Simulation summary

Task: estimate the MACE-MPA-0 (machine-learned potential) result for P substituting for Si (site 3 of 7) in GeSi7 [P1] (1 in 28).
Answer: substitution energy E$_{sub}$ -0.09 eV

Task: estimate the PET-OMAD-S+D3(BJ) (machine-learned potential) result for Ti substituting for Nb in Ta3NbAs3P [C2] (1 in 4).
Answer: substitution energy E$_{sub}$ -0.49 eV

Task: estimate the TPSS result for Sb on the Ge site (Sb$_{\mathrm{Ge}}$) in trigonal GeSi$_{3}$C$_{3}$Sn [P3m1] (1 in 4) (remark: doubtful: it includes the strain energy of another functional's geometry).
Answer: substitution energy E$_{sub}$ 0.85 eV

Task: estimate the MACE-MPA-0 (machine-learned potential) result for Al on the Ge site (Al$_{\mathrm{Ge}}$) in rhombohedral ordered Ge$_{1.5}$Si$_{1.5}$N$_{4}$ [R3] (1 in 6).
Answer: substitution energy E$_{sub}$ -1.95 eV

Q: What does PET-OMat-S (machine-learned potential) give for Cu substituting for Zn in SrZn2Sb2 [P-3m1] (1 in 12)?
A: The substitution energy E$_{sub}$ is 0.53 eV.

Task: estimate the GGA-PBE result for Al substituting for Ge in β-Ge3N4 [P63/m] (1 in 12).
Answer: substitution energy E$_{sub}$ -1.31 eV

Task: estimate the PET-MAD-S 1.6+D3(BJ) (machine-learned potential) result for Hf on the Nb site (Hf$_{\mathrm{Nb}}$) in monoclinic ordered Ta$_{0.5}$Nb$_{0.5}$P$_{2}$ [Cm] (1 in 6).
Answer: substitution energy E$_{sub}$ -0.34 eV

Task: estimate the PET-OMat-S (machine-learned potential) result for La on the Hf site (La$_{\mathrm{Hf}}$) in m-hafnium dioxide (1 in 8).
Answer: substitution energy E$_{sub}$ 3.48 eV